DFT results

Crystal  Space group  Case  Method  Free-carrier plasma energy [eV]  experimental value
orthorhombic CuSe2  -  -  r²SCAN, from the optical spectrum  4.75  CuSe2 (phase not stated): plasma energy = 5.4 eV (approximate, free-carrier part with interband transitions removed, reflectivity Drude-oscillator fit)
cubic Cu2LaBaO6  Fm-3m  -  r²SCAN, from the optical spectrum  4.47  -
cubic Al11Cu5Li16  I-43m  -  r²SCAN, from the optical spectrum  5.29  -
rhombohedral Zr6N7  R-3  -  r²SCAN, from the optical spectrum  4.55  -
four-layer hexagonal RuBaO3  -  -  r²SCAN, from the optical spectrum  1.88  -
monoclinic TaSm4N5  C2/m  -  r²SCAN, from the optical spectrum  4.41  -
4Hb-TaS2  P63/mmc  -  r²SCAN, from the optical spectrum  3.53  -
tetragonal LaCaO2  I41/amd  -  r²SCAN, from the optical spectrum  4.83  -
ThCr2Si2-type Ni2LaAs2  -  -  r²SCAN, from the optical spectrum  4.22  -
trigonal Sc3AsSeS  P3m1  -  r²SCAN+rVV10, from the optical spectrum  3.97  -
BaCaNb2O6  Pmn21  -  r²SCAN, from the optical spectrum  4.33  -
monoclinic Hg2TeF5  C2  wavelength: 633, thickness: 10  r²SCAN, from the optical spectrum  3.06  -
tetragonal BiIn  I41md  -  r²SCAN, from the optical spectrum  6.26  -
tetragonal ScCu3S4  I-42m  -  r²SCAN, from the optical spectrum  1.71  -
tetragonal Zr4Hf8CaLi3N16  I4/mmm  -  r²SCAN, from the optical spectrum  5.40  -
W6O15N  Pmma  -  r²SCAN, from the optical spectrum  3.21  -